DFT results

r2SCAN+rVV10//rev-vdW-DF2 predicts that Ru–PF2 bond cleavage in adsorbed Ru(PF2), giving Ru* + PF2*, on Ru(0001) (remark: this method puts whole depositions too far uphill) has a reaction energy with each species adsorbed separately of -0.17 eV.